{"compound": "MgZn3Se4", "space_group": "P-43m", "system": "zinc-site rhenium, chemically ordered alloy", "method": "r2SCAN", "remark": "the spin is unsure", "local magnetic moment on the Re atom in charge state -1, within its PAW sphere [μB]": 3.19}